DFT results

crystal, space group, theory, remark, magnetic moment per atom [μB/atom]
CsIr₁₁LiSb₂Ti₂, #123, r²SCAN, -, 0.0
NiRe₇Si₈, #146, r²SCAN, -, 0.0
As₂GeTe₅, #62, PBEsol, -, 0.0
K4Mg3ZnP4, P-42m, HSE06, -, 0.0
Co₃Ge, #63, r²SCAN, -, 1.1
Ga₈HfPt₈Ta₇, #216, r²SCAN, -, 0.0
Zr19VSb12N3Te, P312, r²SCAN, -, 0.0
GeP₃W₄, #6, SCAN, -, 0.0
Ca₁₀O₂₅V₆, #1, r²SCAN, -, 0.0
Bi₂₃GdS₆Se₂₉Te, #8, r2SCAN+rVV10, the magnetic order is undecided, 0.1
Mo₂N₆Nb₅Pd₂, #156, r2SCAN+rVV10, -, 0.0
CoPTi, #62, r²SCAN, -, 0.0
AsKTe, #166, r²SCAN, -, 0.0
H₂LiO₄V, #4, r2SCAN+D4, -, 0.0
ClF₃Ge₂, #198, r²SCAN, -, 0.0
AgO₂Pt, #47, r²SCAN, -, 0.0
BaP₂Zr, #129, r²SCAN, -, 0.0
Ca₃Lu₂Nb₂O₁₂Yb, #1, r²SCAN, -, 0.0
Ba₁₄KLaO₄₀Sc₁₆, #6, r²SCAN, -, 0.0
Y5Au2Bi, I4/mcm, r2SCAN+rVV10, -, 0.0
Cs3KW2S8, Pbcn, HSE06+D3, -, 0.0
CaO₄Sc₂, #62, r2SCAN+rVV10, -, 0.0
O₂Ti-II, #60, r2SCAN+U, -, 0.0
B₆Mg₄O₁₃, #217, r²SCAN, -, 0.0